Formula  Space group  Case  Method  Remark  Result
cyclo[CH(O)CHCH2CHCHCH]_ad + O_ad → cyclo[CH(O)CHCHCHCHCH]_ad + OH_ad on the (111) surface of Ir  -  -  r2SCAN+rVV10//rev-vdW-DF2  the same calculation in rev-vdW-DF2 missed its lab check  E_TS − E_IS, with the reactants adsorbed separately as the initial state 1.69 eV
α-cristobalite SiO2(101) with 4.9 single silanols per nm²  -  band of the O-H stretch of hydrogen-bonded OH bonded to Si (the higher in wavenumber of 2 such; one mode per cell) at the reacting site before the step O-Hf(C5H5)(NMe2)2* → O-HfH(C5H5)(NMe2)* + MeN=CH2 (earlier: HfCp(NMe2)3 binds at O-H and loses NMe2 as HNMe2), 1.6 nm² cell  rev-vdW-DF2  -  average interatomic distance in the bonds that stretch 0.991 angstrom
HfF4 on clean α-MoO3(010)  -  coverage 0.77 × 10¹⁴ cm⁻², molecular state  RPBE-D3//r2SCAN+rVV10  not checked against measurements  electronic adsorption energy ΔE_ads, exothermic negative -0.35 eV
Be-Ge co-doped wurtzite AlN with 16.7% Be and 16.7% Ge on the cation sites  -  zero stress, one Al32Be8Ge8N48 special quasirandom structure (SQS)  r2SCAN+rVV10  -  clamped static relative permittivity perpendicular to the c axis 8.73; static dielectric tensor component ε_33 at fixed strain 10.00
AlMe2Cl adsorbed on bare monoclinic HfO2(001)  -  coverage 0.95 × 10¹⁴ cm⁻², molecular state  HSE06-D3//r2SCAN+rVV10  not checked against measurements; counts from the monomer, though the vapour can be largely dimers; the surface is metastable, as it has a lower form; a bond of the surface opens  electronic adsorption energy ΔE_ads, exothermic negative -3.56 eV
amorphous indium-gallium oxide (1:2 In:Ga)  -  In atom (bonded to 6 O at 2.09 to 2.41 Å), pristine, quenched model 2  r2SCAN with semicore states  such values missed their lab check, which had only other elements; a learned potential made the glass; the sign means little, as η is near 1  ¹¹⁵In nuclear quadrupole coupling constant (C_Q) -175 MHz
amorphous InGaZnO4 capped with amorphous SiO2  -  O atom (bonded to 1 Si at 1.67 Å, 1 Ga at 1.87 Å and 1 In at 2.45 Å; at the interface) in a stack  r2SCAN ΔSCF on HSE06 geometries  atoms' shifts narrowly missed their lab check; one small model of the interface  core-level shift (CLS) of O 1s from its mean binding energy at interior sites of the amorphous InGaZnO4 1.44 eV
In2O3 (amorphous)  -  O atom (bonded to 4 In; 3.71 Å from the defect) at interstitial H (charge -1; as H on metal; nearest metals In at 1.8 Å, In at 2.0 Å, In at 2.2 Å, In at 3.0 Å and In at 3.4 Å)  r²SCAN  not checked against measurements; a learned potential made the glass; usually not the lowest form at this charge; includes a lasting rearrangement of the glass; without the cell's charged background, about 0.2 eV higher per unit of positive charge; with the core hole its sign may differ  initial-state ΔBE(O 1s) vs. the O mean in the defect-free film 0.19 eV; O 1s BE shift (initial state only, same atom, defective minus pristine) -0.02 eV
F adsorbed on clean Mo(100), coverage 5.1 nm⁻²  -  surface unit cell of 0.79 nm²  r2SCAN+rVV10  r2SCAN+rVV10's magnetism here may be an artefact; this method missed its lab check on level shifts  φ 4.69 eV; work function change relative to the unmodified surface 0.54 eV
4H-silicon carbide  -  Fe_Si, 4H, hex. Si site, net charge +1, 1 unpaired spin, 1E+20 defects/cc, excl. free-carrier scattering, orientation avg.  HSE06 (partly with r2SCAN force constants) + T-matrix and Boltzmann transport  the same calculation in r2SCAN missed its lab check on dopants that give free carriers; the defect's scattering is probably a little low; leaves out scattering by the defect's spin or reorientation; from a small supercell, whose images affect the defect strongly  lattice thermal conductivity κ_L at room temperature including only the force-constant perturbation of the defect 308 W/m·K
Co located at the Σ5 (001) twist grain boundary of fcc Cu  -  ground-state solute position, one solute per 0.64 nm² of boundary  r²SCAN  -  minimum Co-Cu distance from the solute 2.59 angstrom; QTAIM charge of the Co solute 0.24 e; Hirshfeld magnetic moment of the cobalt solute 1.93 μ_B; Voronoi volume of the Co solute 13.1 Å^3
wurtzite AlN  P63mc  P on N's site, charge +1, 1 unpaired electron, no free-carrier scattering, averaged over directions  r2SCAN + T-matrix and Boltzmann transport  this method missed its lab check on dopants that give free carriers; the defect's scattering is probably a little low; leaves out scattering by the defect's spin or reorientation  defect concentration for a 10% reduction in lattice thermal conductivity at room temperature 2e+18 per cm³; defect concentration for a 50% reduction in lattice thermal conductivity at room temperature 3.5e+19 per cm³
pair of neutral Kr and Rb atoms in vacuum  -  lowest electronic state obtained, classical binary collision, repulsive part of the potential only, energy in the centre-of-mass frame  scalar-relativistic LDA  not checked against measurements  MTCS at 100 eV 5.20 Å²; MTCS at 300 eV 2.99 Å²; MTCS at 1000 eV 1.52 Å²; MTCS at 3000 eV 0.799 Å²
reaction of H2O with GeH2(OH)(SiH3) in water to give GeH2(OH)2 and SiH4  -  1 M undissociated species in pure water, implicit solvent only  ωB97M-V/SMD//B3LYP-D4  checked against only a few measurements  Gibbs free energy of reaction at 25 °C -36.8 kJ mol⁻¹; ΔE_rxn (electronic) -22.5 kJ mol⁻¹
gas-phase dissociative ionization e⁻ + SnMe2(OMe) → SnMe2⁺ + OCH3 + 2 e⁻  -  -  CCSD(T)//ωB97X-D3(BJ)  not checked against measurements  minimum energy thermochemically required for the reaction at 0 K 10.06 eV
cubic yttria  -  V_O, charge +1, spin 1/2, about C1 symmetry, nucleus: Y with 5 O at 2.18 to 2.30 Å, 4.25 Å from the atom with the most spin  PBEsol on HSE06 geometries  hardly checked against measurements for such a metal; the orbital term is left out, and may be large; the isotropic part lacks core polarization  ⁸⁹Y isotropic hyperfine coupling constant -61.7 MHz; Y-89 axial HFCC b (A∥ = a_iso + 2b) -4.06 MHz